formula	symmetry	system	method	tensile surface stress averaged over directions [N/m]
Co₂TiGe	Fm-3m	(1 1 0) surface, Co₂TiGe termination above Co₂TiGe	r²SCAN	3.6
Sc₅ZrNi₄	P4/mmm	(1 0 1) surface, Ni termination above Sc and Ni	r²SCAN	0.5